r2SCAN+rVV10 run on borosilicate glass with four B to 15 Si (modelled as Si30B8O72), reaction Si-O + NH3 → Si-NH2 + H-O of one molecule with one Si-O bond, at one 1.62 Å bond picked for a low transition state, with the attacked Si bonded to 4 O, and the leaving O to 1 B and 1 Si at an angle of 126° to the bond, in the product (remark: the glass is a bond-switching model; other bonds change too) finished: distance from the attacked Si to the leaving O = 3.39 Å, distance from the attacked Si to the molecule's N = 1.70 Å, distance from the molecule's N to the transferred H = 2.99 Å, distance from the leaving O to the transferred H = 0.97 Å
r2SCAN+rVV10 run on amorphous phase of Zn₂SiO₄, reaction Si-O + H2 → Si-H + H-O of one molecule with one Si-O bond, one 1.6 Å Si–O bond chosen for a low transition state, attacked Si bonded to 4 O, leaving O bonded to 1 Si and 1 Zn at 109° to the bond, at the transition state (remark: a learned potential made the glass; reducing the cations instead may be far more favourable; the highest of 2 saddles; a higher saddle may lie on the way) finished: distance from the attacked Si to the leaving O = 1.77 Å, distance from the attacked Si to the molecule's attacking H = 1.79 Å, distance from the molecule's attacking H to the transferred H = 2.04 Å, distance from the leaving O to the transferred H = 1.01 Å
r2SCAN+rVV10 run on borophosphosilicate glass with a 3:2:14 molar ratio of boron to phosphorus to silicon (model composition Si₂₈B₆P₄O₇₅), reaction Si-O + H2S → Si-SH + H-O of one molecule with one Si-O bond, product structure from scission of a representative 1.61 Å bond in a 150° Si–O–Si bridge, target Si originally bound to 4 O, departing O to 2 Si (remark: the glass is a bond-switching model) finished: distance from the attacked Si to the leaving O = 3.38 Å, distance from the attacked Si to the molecule's S = 2.10 Å, distance from the molecule's S to the transferred H = 2.60 Å, distance from the leaving O to the transferred H = 0.97 Å
r2SCAN+rVV10 run on amorphous phase of TiSi₂O₆, reaction Si-O + NH3 → Si-NH2 + H-O of one molecule with one Si-O bond, once reacted, for a typical 1.6 Å bond whose attacked Si has 4 O neighbours and whose leaving O has 1 Si and 2 Ti neighbours at 100° and 151° to the bond (remark: a learned potential made the glass; other bonds change too; the attacked bond doesn't fully break) finished: distance from the attacked Si to the leaving O = 1.87 Å, distance from the attacked Si to the molecule's N = 1.81 Å, distance from the molecule's N to the transferred H = 2.30 Å, distance from the leaving O to the transferred H = 0.98 Å
r2SCAN+rVV10 run on a-SiOCN containing 11 at.% H (Si₄₀O₄₀N₁₈C₁₀H₁₄ cell), reaction Si-O + H2S → Si-SH + H-O of one molecule with one Si-O bond, at one 1.68 Å bond picked for a low product, with the attacked Si bonded to 2 O, 1 N and 1 C, and the leaving O to 2 Si at an angle of 153° to the bond, with the molecule beside it, before it reacts (remark: the glass is a bond-switching model) finished: distance from the attacked Si to the leaving O = 1.68 Å, distance from the attacked Si to the molecule's S = 4.70 Å, distance from the molecule's S to the transferred H = 1.34 Å, distance from the leaving O to the transferred H = 2.90 Å